Simulation summary

Sr2HfTe4 (Pbam) / PBEsol / heat of formation: -1.25 eV atom⁻¹
TiZr2N (C2/m) / SevenNet-l3i5 (machine-learned potential) / volume per atom: 16.9 A^3/atom
2H-WTe2, As_W, on 1 of 8 sublattice sites / HSE06 (remark: doubtful) / net spin magnetic moment per cell: 0.000 μ_B / maximum local spin moment: 0.351 μ_B
Mo8V (I4/mmm), (110) surface, d_slab = 13.2 Å / HSE06 (remark: doubtful: it includes the strain energy of another functional's geometry) / E_surf: 3.18 J m⁻²
Sn2HfMg (R-3m) / r2SCAN+SOC (remark: doubtful: it includes the strain energy of another functional's geometry) / heat of formation: -0.15 eV atom⁻¹
RaPo3 (P4/mbm), (100) surface, 12.3 Å film / PET-MAD-S 1.6 (machine-learned potential) / E_surf: 0.25 J m⁻²
Zn4S3Te (R3m), Cl_Te (site 2 of 2), on 1 of 6 sublattice sites / PBEsol / substitutional energy: 0.06 eV
Pd7Pt5 (Cm), neutral V_Pt (site 2 of 5), 36-atom simulation cell / r2SCAN / mean radial displacement of the defect's first coordination shell (positive outward): -0.051 angstrom / maximum atomic displacement in the host lattice: 0.088 angstrom
Hf3Ti2C2N3 (Imm2) / r2SCAN+SOC (remark: doubtful: it includes the strain energy of another functional's geometry) / heat of formation: -1.61 eV atom⁻¹
W3MoTe8 (Pm) / OFR2 (remark: doubtful: it includes the strain energy of another functional's geometry) / mixing energy relative to MoTe2 and WTe2 in the P21/m structure: -0.154 meV/atom
VTi3C3 (Cmcm), (001) surface, d_slab = 10.8 Å / MS0 / work function φ: 3.90 eV
Al2MgO4 (I41/amd) / WC / calculated largest eigenvalue gap in the neighborhood of the Fermi level: 5.320 eV / calculated occupied-unoccupied gap: 5.320 eV
In3AuNi2Y3 (P31m), La_Y, on 1 of 9 sublattice sites / r2SCAN+SOC / DOS within ~0.4 eV of EF: 0.589 states/eV per atom
LiKS (P4/nmm), (100) surface, d_slab = 12.8 Å / TM / electron affinity χ: 1.61 eV
K5H3F2 (C2/m), (010) surface, d_slab = 7.7 Å / r2SCAN / IP: 3.60 eV
MoWSSe3 (Pmc21), free-standing 2D crystal, layer count 1 / rVV10 (remark: doubtful) / IP: 5.63 eV